{"formula": "MgZrPdCu", "sg": "F-43m", "xc": "r2SCAN", "plasma frequency ωp [eV]": 4.99, "root mean square (RMS) electron velocity on the Fermi surface [×10⁵ m/s]": 4.65, "resistivity–mean free path product (ρλ) [×10⁻¹⁶ Ω m²]": 9.79}
{"formula": "hexagonal Sn₄Pd₆Ca", "sg": "P6̄m2, no. 187", "xc": "r2SCAN", "R(450 nm) [%]": 52, "R(550 nm) [%]": 56, "R(633 nm) [%]": 53, "R(650 nm) [%]": 52}